Task: estimate the r2SCAN + T-matrix and Boltzmann transport result for a Na substitutional on Si (NaSi) in 3C-SiC (F-43m, no. 216) (charge q = 0, 2S = 3, n_def = 1×10²⁰ cm⁻³) (remark: this method missed its lab check; leaves out scattering by the defect's spin or reorientation; may not be converged in the phonon mesh; the change in the bonds probably reaches beyond the atoms calculated).
Answer: suppression of the phonon thermal conductivity at 300 K 56 % and additional thermal resistivity at 300 K 2.5 m K/kW

Q: What does r2SCAN + T-matrix and Boltzmann transport give for an As substitutional on O (AsO) in wurtzite ZnO (defect charge -1, conc. 1E20 cm-3, w/o free-carrier scattering, directional avg.) (remark: this method missed its lab check on dopants that give free carriers; the defect's scattering is probably a little low)?
A: The suppression of the phonon thermal conductivity at 300 K is 42 % and the additional thermal resistivity at 300 K is 15 m K/kW.

Task: estimate the HSE06 (partly with r2SCAN force constants) + T-matrix and Boltzmann transport result for a W substitutional on Ga (WGa) in cubic GaAs (charge state +1, 2 unpaired electrons, free-carrier scattering neglected, defect concentration 1 × 10²⁰ cm⁻³) (remark: the same calculation in r2SCAN missed its lab check on dopants that give free carriers; the defect's scattering is probably a little low; leaves out scattering by the defect's spin or reorientation).
Answer: suppression of the phonon thermal conductivity at 300 K 42 % and additional thermal resistivity at 300 K 16 m K/kW

Q: What does PBEsol (partly with r2SCAN force constants) + T-matrix and Boltzmann transport give for a Mg substitutional (MgGe) in diamond-cubic Ge ([defect] = 1×10²⁰ cm⁻³, q = -2, ignoring scattering from mobile carriers) (remark: the same calculation in r2SCAN missed its lab check on dopants that give free carriers; the host's gap nearly or wholly closes in this functional; sensitive to a small gap between the defect's levels)?
A: The suppression of the phonon thermal conductivity at 300 K is 44 % and the additional thermal resistivity at 300 K is 16 m K/kW.

Q: What does PBEsol (partly with r2SCAN force constants) + T-matrix and Boltzmann transport give for Hg on Ga's site in wurtzite GaN (P63mc) (charge -1, no free-carrier scattering, 1e20 defects/cm³, averaged over directions) (remark: the same calculation in r2SCAN missed its lab check on dopants that give free carriers; the defect's scattering is probably a little low; from a small supercell, whose images affect the defect strongly)?
A: The suppression of the phonon thermal conductivity at 300 K is 61 % and the additional thermal resistivity at 300 K is 6.8 m K/kW.

Q: What does PBEsol (partly with r2SCAN force constants) + T-matrix and Boltzmann transport give for Zr on In's site in zinc-blende InAs (F-43m) (charge +1, no free-carrier scattering, 1e20 defects/cm³) (remark: the same calculation in r2SCAN missed its lab check on dopants that give free carriers; the defect's scattering is probably a little low; the host's gap nearly or wholly closes in this functional)?
A: The suppression of the phonon thermal conductivity at 300 K is 42 % and the additional thermal resistivity at 300 K is 34 m K/kW.

Task: estimate the HSE06 (partly with r2SCAN force constants) + T-matrix and Boltzmann transport result for Mg on Al's site in alpha-Al2O3 (R-3c) (charge -1, no free-carrier scattering, 1e20 defects/cm³, averaged over directions) (remark: the same calculation in r2SCAN missed its lab check on dopants that give free carriers; the defect's scattering is probably a little low).
Answer: suppression of the phonon thermal conductivity at 300 K 3.6 % and additional thermal resistivity at 300 K 1.0 m K/kW

Task: estimate the PBEsol (partly with r2SCAN force constants) + T-matrix and Boltzmann transport result for Be on Ga's site in ZnInGaO4 (R3m) (ordered model, charge -1, no free-carrier scattering, 1e20 defects/cm³, averaged over directions) (remark: the same calculation in r2SCAN missed its lab check on dopants that give free carriers; the defect's scattering is probably a little low; the real, disordered material conducts heat much less well; probably a little high, from the phonon mesh).
Answer: suppression of the phonon thermal conductivity at 300 K 15 % and additional thermal resistivity at 300 K 7.5 m K/kW

Task: estimate the PBEsol (partly with r2SCAN force constants) + T-matrix and Boltzmann transport result for a Zr substitutional (ZrC) in cubic C (Fd-3m, no. 227) (with 1 × 10²⁰ cm⁻³ of charge-neutral defects) (remark: the same calculation in r2SCAN missed its lab check; from a small supercell, whose images affect the defect strongly).
Answer: suppression of the phonon thermal conductivity at 300 K 82 % and additional thermal resistivity at 300 K 1.9 m K/kW

Task: estimate the HSE06 (partly with r2SCAN force constants) + T-matrix and Boltzmann transport result for a Be substitutional on Mg (BeMg) in B1 MgO (neutral, Be relaxed off-center, defect concentration 1 × 10²⁰ cm⁻³) (remark: the same calculation in r2SCAN missed its lab check).
Answer: suppression of the phonon thermal conductivity at 300 K 19 % and additional thermal resistivity at 300 K 4.3 m K/kW

Task: estimate the r2SCAN + T-matrix and Boltzmann transport result for a Sn substitutional on Ga (SnGa) in alpha-Ga2O3 (defect charge +1, conc. 1E20 cm-3, w/o free-carrier scattering, directional avg.) (remark: this method missed its lab check on dopants that give free carriers; the defect's scattering is probably a little low).
Answer: suppression of the phonon thermal conductivity at 300 K 3.8 % and additional thermal resistivity at 300 K 2.4 m K/kW

Task: estimate the HSE06 (partly with r2SCAN force constants) + T-matrix and Boltzmann transport result for B in an interstitial position (B_{i}) in 2H-AlN (defect charge +3, conc. 1E20 cm-3, w/o free-carrier scattering, directional avg.) (remark: the same calculation in r2SCAN missed its lab check on dopants that give free carriers; the defect's scattering is probably a little low; from a small supercell, whose images affect the defect strongly).
Answer: suppression of the phonon thermal conductivity at 300 K 61 % and additional thermal resistivity at 300 K 4.7 m K/kW

Q: What does HSE06 (partly with r2SCAN force constants) + T-matrix and Boltzmann transport give for a C substitutional on O (CO) in argutite (GeO2) (uncharged defects at 1E20/cm3, mean over crystal directions) (remark: the same calculation in r2SCAN missed its lab check; the change in the bonds probably reaches beyond the atoms calculated)?
A: The suppression of the phonon thermal conductivity at 300 K is 13 % and the additional thermal resistivity at 300 K is 2.7 m K/kW.

Q: What does r2SCAN + T-matrix and Boltzmann transport give for a vacancy on the As sublattice of B3 AlAs ([defect] = 1×10²⁰ cm⁻³, q = +1, ignoring scattering from mobile carriers) (remark: this method missed its lab check on dopants that give free carriers; the defect's scattering is probably a little low; a lower structure may have been missed; this charge state may not be the stable one; rough, as an atom is too loosely held to be harmonic)?
A: The suppression of the phonon thermal conductivity at 300 K is 79 % and the additional thermal resistivity at 300 K is 37 m K/kW.

Q: What does PBEsol (partly with r2SCAN force constants) + T-matrix and Boltzmann transport give for interstitial Cu in diamond cubic Si (Fd-3m) (charge +1, no free-carrier scattering, 1e20 defects/cm³) (remark: the same calculation in r2SCAN missed its lab check on dopants that give free carriers)?
A: The suppression of the phonon thermal conductivity at 300 K is 50 % and the additional thermal resistivity at 300 K is 7.5 m K/kW.

Task: estimate the PBEsol (partly with r2SCAN force constants) + T-matrix and Boltzmann transport result for a Zn substitutional on Be (ZnBe) in wurtzite BeO (P63mc, no. 186) (defect charge -2, conc. 1E20 cm-3, w/o free-carrier scattering, directional avg.) (remark: the same calculation in r2SCAN missed its lab check on dopants that give free carriers; the defect's scattering is probably a little low).
Answer: suppression of the phonon thermal conductivity at 300 K 71 % and additional thermal resistivity at 300 K 6.6 m K/kW

Task: estimate the PBEsol (partly with r2SCAN force constants) + T-matrix and Boltzmann transport result for Cu in an interstitial position (Cu_{i}) in zinc-blende Ge0.5Si0.5 (ordered host, 1×10²⁰ defects per cm³ in charge state +1, excluding free-carrier scattering) (remark: the same calculation in r2SCAN missed its lab check on dopants that give free carriers; the real, disordered material conducts heat much less well).
Answer: suppression of the phonon thermal conductivity at 300 K 61 % and additional thermal resistivity at 300 K 14 m K/kW

Task: estimate the HSE06 (partly with r2SCAN force constants) + T-matrix and Boltzmann transport result for H in an interstitial position (H_{i}) in cubic BN (F-43m, no. 216) (neutral charge state, 1 unpaired electron, defect concentration 1 × 10²⁰ cm⁻³) (remark: the same calculation in r2SCAN missed its lab check; leaves out scattering by the defect's spin or reorientation; from a small supercell, whose images affect the defect strongly).
Answer: suppression of the phonon thermal conductivity at 300 K 37 % and additional thermal resistivity at 300 K 0.64 m K/kW